Calculated properties

Calculations on Ca2HfS4 [Pbam] with DFT (r2SCAN) yield a volume per atom of 22.6 Å³ per atom. With r2SCAN-L, we obtain for C3Si [Pmma] (+4.5% biaxial strain in the (001) plane, other dimensions held) a theoretical energy gap of 1.06 eV.